First-principles data

Q: What does GGA-PBEsol give for B4NPAs2 (P-42m, tetragonal)?
A: The heat of formation is -0.05 eV per atom.

Q: What does PBE+D3 give for Zn2SSe (P-4m2, tetragonal) (remark: doubtful: it includes the strain energy of another functional's geometry)?
A: The heat of formation is -0.78 eV per atom.

Task: estimate the SevenNet-0 (machine-learned potential) result for Cd3Mg2O5 (R3m, rhombohedral).
Answer: heat of formation -1.63 eV per atom

Task: estimate the r²SCAN result for HfSrO3 (Imma, orthorhombic) (remark: doubtful: it includes the strain energy of another functional's geometry).
Answer: heat of formation -3.74 eV per atom
Experiment gives HfSrO3 (monoclinic) a formation enthalpy of -1783.6 kJ/mol, or -3.6972 eV/atom (298 K).

Q: What does MACE-MPA-0 (machine-learned potential) give for Ti2YLaO6 (P-3m1, trigonal)?
A: The heat of formation is -3.28 eV per atom.

Q: What does SevenNet-0 (machine-learned potential) give for TiMoC2 (P-3m1, trigonal)?
A: The heat of formation is -0.38 eV per atom.

Task: estimate the GGA-PBE result for layered perovskite Sr2MoO4 (I4/mmm) (remark: doubtful: it includes the strain energy of another functional's geometry).
Answer: heat of formation -2.50 eV per atom

Task: estimate the GGA-PBEsol result for Sn2CoPdAg4 (Pm, monoclinic).
Answer: heat of formation -0.02 eV per atom